- amorphous phase of InGaZnO4 (3 K/ps quench), O atom (bonded to 1 In, 1 Ga and 2 Zn; 3.88 Å from the defect) at interstitial H (charge +1; as a hydroxyl; nearest metals Zn at 2.4 Å, Zn at 2.5 Å, In at 2.7 Å, Ga at 2.7 Å and Zn at 2.8 Å): r2SCAN (remark: such values missed their lab check; a learned potential made the glass; includes a lasting rearrangement of the glass) oxygen-17 quadrupolar coupling C_Q 1.82 MHz, asymmetry η_Q of the quadrupole coupling tensor 0.87
- amorphous 3:1:2 indium-gallium-zinc oxide, O atom (bonded to 1 In, 1 Ga and 1 Zn at 1.91 to 2.26 Å), quenched structure 5, no defects: r2SCAN with semicore states (remark: such values missed their lab check; a learned potential made the glass) oxygen-17 quadrupolar coupling C_Q 3.47 MHz
- amorphous 2:2:1 indium-gallium-zinc oxide, O atom (bonded to 2 In and 1 Zn; 3.21 Å from the defect) at interstitial H (charge +1; as a hydroxyl; nearest metals Zn at 2.5 Å, Zn at 2.7 Å, Ga at 2.8 Å, In at 2.8 Å and In at 2.9 Å): LAK on r2SCAN geometries (remark: such values missed their lab check; a learned potential made the glass) oxygen-17 quadrupolar coupling C_Q 5.24 MHz
- amorphous In-Ga-Zn oxide (In:Ga:Zn = 5:1:6), O atom (bonded to 1 In and 3 Zn; 3.71 Å from the defect) at interstitial H (charge +1; as a hydroxyl; nearest metals In at 2.5 Å, In at 2.7 Å, In at 2.7 Å, Zn at 2.8 Å and Zn at 3.0 Å): HSE06 on r2SCAN geometries (remark: such values missed their lab check; a learned potential made the glass) oxygen-17 quadrupolar coupling C_Q -1.81 MHz
- amorphous In-Ga-Zn oxide (In:Ga:Zn = 4:2:3), O atom (bonded to 1 In, 1 Ga and 1 Zn at 1.83 to 2.03 Å), defect-free, quenched sample 4: LAK on r2SCAN geometries (remark: such values missed their lab check; a learned potential made the glass) oxygen-17 quadrupolar coupling C_Q 3.71 MHz
- amorphous 4:1:1 indium-gallium-zinc oxide, O atom (neighbours Ga at 1.82 Å (which has 4 O), Ga at 1.87 Å (4 O), Zn at 2.05 Å (4 O); 3.23 Å from the defect) at an O vacancy holding one H (charge +1; as H on metal; the missing O was bonded to 1 In and 2 Ga; nearest metals Ga at 1.8 Å, In at 2.3 Å, Ga at 2.7 Å, In at 3.6 Å and In at 3.6 Å): r2SCAN (remark: such values missed their lab check; a learned potential made the glass) oxygen-17 quadrupolar coupling C_Q 5.23 MHz, asymmetry η_Q of the quadrupole coupling tensor 0.45
- amorphous 2:1:1 indium-gallium-zinc oxide, O atom (bonded to 2 In and 1 Ga; 3.32 Å from the defect) at an O vacancy (charge 0; the missing O was bonded to 2 In and 2 Zn; nearest metals Zn at 1.6 Å, Zn at 1.9 Å, In at 2.1 Å, In at 2.5 Å and Ga at 3.4 Å): HSE06 on r2SCAN geometries (remark: such values missed their lab check; a learned potential made the glass) oxygen-17 quadrupolar coupling C_Q 5.23 MHz
- amorphous form of In2O3, O atom (bonded to 4 In; 2.22 Å from the defect) at interstitial H (charge -1; as a hydroxyl; nearest metals In at 2.5 Å, In at 2.5 Å, In at 2.6 Å, In at 2.8 Å and In at 2.8 Å): r2SCAN (remark: such values missed their lab check; a learned potential made the glass; it may ionize in a larger cell; metals trap two of the electrons, and in HSE06 such forms are almost never as stable as charge +1; includes a lasting rearrangement of the glass; the sign means little, as η is near 1) oxygen-17 quadrupolar coupling C_Q 1.15 MHz, asymmetry η_Q of the quadrupole coupling tensor 0.99
- amorphous indium-zinc oxide (1:1 In:Zn), O atom (bonded to 2 In and 2 Zn; 3.31 Å from the defect) at an O vacancy holding one H (charge +1; as H on metal; the missing O was bonded to 2 In and 1 Zn; nearest metals Zn at 1.9 Å, In at 1.9 Å, In at 2.1 Å, Zn at 3.4 Å and Zn at 3.5 Å): HSE06 on r2SCAN geometries (remark: such values missed their lab check; a learned potential made the glass) oxygen-17 quadrupolar coupling C_Q -2.62 MHz
- amorphous In-Ga-Zn oxide (In:Ga:Zn = 1:2:1), O atom (bonded to 3 Ga; 2.56 Å from the defect) at interstitial H (charge +1; as a hydroxyl; nearest metals Ga at 2.4 Å, Ga at 2.4 Å, Ga at 2.7 Å, Ga at 2.8 Å and Ga at 3.2 Å): r2SCAN (remark: such values missed their lab check; a learned potential made the glass; includes a lasting rearrangement of the glass) oxygen-17 quadrupolar coupling C_Q 4.81 MHz, asymmetry η_Q of the quadrupole coupling tensor 0.59
- amorphous 2:3:1 indium-gallium-zinc oxide, O atom (bonded to 1 In, 1 Ga and 2 Zn at 1.88 to 2.33 Å), quenched structure 2, no defects: r2SCAN (remark: such values missed their lab check; a learned potential made the glass) oxygen-17 quadrupolar coupling C_Q 2.48 MHz, asymmetry η_Q of the quadrupole coupling tensor 0.78
- amorphous 1:1:2 indium-gallium-zinc oxide, O atom (bonded to 1 In, 1 Ga and 1 Zn at 1.83 to 2.07 Å), quenched structure 3, no defects: r2SCAN with semicore states (remark: such values missed their lab check; a learned potential made the glass) oxygen-17 quadrupolar coupling C_Q 5.23 MHz
- amorphous 3:1:1 indium-gallium-zinc oxide, O atom (bonded to 1 In, 1 Ga and 2 Zn; 2.99 Å from the defect) at an O vacancy holding two H (charge 0; as two H on metals; the missing O was bonded to 3 In; nearest metals In at 2.0 Å, In at 2.2 Å, In at 2.5 Å, Zn at 2.6 Å and In at 3.6 Å): HSE06 on r2SCAN geometries (remark: such values missed their lab check; a learned potential made the glass) oxygen-17 quadrupolar coupling C_Q -3.43 MHz
- amorphous indium-gallium oxide (1:1 In:Ga), O atom (bonded to 2 In and 1 Ga; 2.81 Å from the defect) at interstitial H (charge -1; as H on metal; nearest metals Ga at 1.6 Å, In at 1.8 Å, Ga at 3.3 Å, In at 3.3 Å and In at 3.5 Å): r2SCAN (remark: such values missed their lab check; a learned potential made the glass; usually not the lowest form at this charge; includes a lasting rearrangement of the glass) oxygen-17 quadrupolar coupling C_Q 4.54 MHz, asymmetry η_Q of the quadrupole coupling tensor 0.21
- amorphous indium-zinc oxide (2:1 In:Zn), O atom (bonded to 4 In; to 3 In without the defect; 3.81 Å from the defect) at an O vacancy (charge +2; the missing O was bonded to 4 In; nearest metals In at 2.0 Å, In at 2.1 Å, In at 2.3 Å, In at 2.6 Å and In at 3.4 Å): r2SCAN (remark: such values missed their lab check; a learned potential made the glass) oxygen-17 quadrupolar coupling C_Q 1.39 MHz, asymmetry η_Q of the quadrupole coupling tensor 0.60
- amorphous In-Ga-Zn oxide (In:Ga:Zn = 1:3:6), O atom (bonded to 2 Ga and 2 Zn; 2.65 Å from the defect) at an O vacancy holding one H (charge -1; as H on metal; the missing O was bonded to 2 Ga and 1 Zn; nearest metals Ga at 1.8 Å, Zn at 2.0 Å, Ga at 2.4 Å, Zn at 2.5 Å and Zn at 3.1 Å): HSE06 on r2SCAN geometries (remark: such values missed their lab check; a learned potential made the glass; it may ionize in a larger cell; metals trap two of the electrons, and in HSE06 such forms are almost never as stable as charge +1; the sign means little, as η is near 1) oxygen-17 quadrupolar coupling C_Q -4.18 MHz